Computed values

DFT-HSE06 gives Al substituting for Ge in CoNi3GeSi3 (R3) (1 in 4) a substitution energy E_sub of -1.67 eV.
SevenNet-0 (machine-learned potential) predicts that a Ge atom occupying an As lattice site in AsBi₃S₃ (P2₁/m) (sublattice concentration 1/4) has a substitution energy E_sub of 0.60 eV.
DFT-HSE06 predicts that S substituting for Te in Ni2AgTe3 (P-3m1) (1 in 18) (remark: doubtful: it includes the strain energy of another functional's geometry) has a substitution energy E_sub of -0.20 eV.
DFT-r2SCAN predicts that an Au atom occupying a Hg lattice site in Ag₂HgS₄Si (Pmn2₁) (sublattice concentration 1/4) has a substitution energy E_sub of 1.15 eV.
DFT-r2SCAN gives Au substituting for Si in B20 NiSi (P213) (1 in 16) a substitution energy E_sub of -0.24 eV.
DFT-r2SCAN gives a Pb atom occupying an In lattice site (site 3 of 3) in AlGa₃In₄N₈ (Cmm2) (sublattice concentration 1/8) a substitution energy E_sub of 2.43 eV.
DFT-PBEsol gives a Mo atom occupying a Mn lattice site in Au₂Mn (Pnma) (sublattice concentration 1/8) a substitution energy E_sub of 1.01 eV.
DFT-r2SCAN predicts that an Au atom occupying a Ca lattice site in K2NiF4-type Ca₂O₄Si (sublattice concentration 1/10) has a substitution energy E_sub of 8.90 eV.
mBEEF predicts that Zn substituting for Pd in δ-Pd2Al3 (P-3m1) (1 in 18) (remark: doubtful: it includes the strain energy of another functional's geometry) has a substitution energy E_sub of 2.11 eV.
DFT-PBEsol gives Nb substituting for Mo (site 1 of 3) in TiMo3Al12 (Cm) (1 in 6) a substitution energy E_sub of -0.11 eV.
BEEF-vdW predicts that Mn substituting for Ta in Ba4Ta2O9 (P63/m) (1 in 4) has a substitution energy E_sub of 5.78 eV.
DFT-PBEsol predicts that Pb substituting for Al in chalcopyrite AgAlS2 (I-42d) (1 in 8) has a substitution energy E_sub of 2.96 eV.
DFT-r2SCAN predicts that a Ga atom occupying a Sn lattice site (site 4 of 6) in AuCuInSn₃ (P3m1) (sublattice concentration 1/18) has a substitution energy E_sub of -0.09 eV.
PET-OMat-S (machine-learned potential) predicts that a Se atom occupying a S lattice site in AgS₆Ti₃ (P-31c) (sublattice concentration 1/24) has a substitution energy E_sub of 0.32 eV.
DFT-PBEsol gives an As atom occupying an Ir lattice site in L12 Ir₃Ti (Pm-3m) (sublattice concentration 1/24) a substitution energy E_sub of 0.26 eV.
DFT-HSE06 predicts that a Ge atom occupying a N lattice site in N₂Sc₄Se₃ (C2/m) (sublattice concentration 1/6) has a substitution energy E_sub of 4.72 eV.
r2SCAN+D3(BJ) gives an As atom occupying a Se lattice site (next to 3 Zr) in Hf₂Se₂Te₄Zr (P3m1) (sublattice concentration 1/8) a substitution energy E_sub of 1.66 eV.
DFT-HSE06 predicts that Sn substituting for Ge in KGeH3 (Pm) (1 in 6) has a substitution energy E_sub of 0.40 eV.
TM gives a Ca atom occupying a Mg lattice site (next to 4 Pt and 4 Rh) in Mg₃Pt₂Rh (P-3m1) (sublattice concentration 1/24) (remark: doubtful: it includes the strain energy of another functional's geometry) a substitution energy E_sub of 1.01 eV.
DFT-PBEsol predicts that Au substituting for Ag (5-fold site) in La2Ag3InAl4 (P-4m2) (1 in 12) has a substitution energy E_sub of -1.13 eV.
TM gives a Mo atom occupying a Cd lattice site in CCdN₂ (R-3m) (sublattice concentration 1/8) (remark: doubtful: it includes the strain energy of another functional's geometry) a substitution energy E_sub of 1.69 eV.
DFT-HSE06 predicts that a Pb atom occupying an In lattice site (5-fold site) in In₃MgSr (I-4m2) (sublattice concentration 1/15) has a substitution energy E_sub of 0.26 eV.
DFT-r2SCAN predicts that a Cd atom occupying a Mg lattice site in Ge₄Ir₃La₂Mg (P-4m2) (sublattice concentration 1/4) has a substitution energy E_sub of 0.59 eV.
DFT-r2SCAN predicts that C substituting for N in η-Ti3N2 (R-3m) (1 in 14) has a substitution energy E_sub of 1.75 eV.
AM05 gives a Pt atom occupying a Co lattice site (3-fold site) in B₂Co₅Si (Fmmm) (sublattice concentration 1/20) (remark: doubtful: it includes the strain energy of another functional's geometry) a substitution energy E_sub of 0.62 eV.
r2SCAN+D3(BJ) predicts that a Br atom occupying a Se lattice site (site 1 of 4) in S₂Se₂TaW (Pm) (sublattice concentration 1/8) has a substitution energy E_sub of 0.70 eV.
DFT (LDA) predicts that a Pb atom occupying a Li lattice site in CdLiPSe₄ (I-4) (sublattice concentration 1/5) (remark: doubtful: it includes the strain energy of another functional's geometry) has a substitution energy E_sub of 2.84 eV.
revTPSS gives Ge substituting for As in InAl2As2Sb (I-4m2) (1 in 10) (remark: doubtful: it includes the strain energy of another functional's geometry) a substitution energy E_sub of 1.35 eV.
DFT-r2SCAN predicts that a N atom occupying an O lattice site in OPb₃Zr₅ (P6₃/mcm) (sublattice concentration 1/4) has a substitution energy E_sub of 1.51 eV.
DFT-PBEsol predicts that an In atom occupying a Ge lattice site (site 2 of 2) in Ge₂Se₈SiSn (P2) (sublattice concentration 1/8) has a substitution energy E_sub of 0.42 eV.
DFT-r2SCAN gives Ta substituting for Nb (15-fold site) in Nb5AlSn2 (C2/c) (1 in 20) a substitution energy E_sub of 0.23 eV.
DFT-r2SCAN gives a Mg atom occupying a Sc lattice site in Ga₅MoSc₂ (I4mm) (sublattice concentration 1/8) a substitution energy E_sub of 1.42 eV.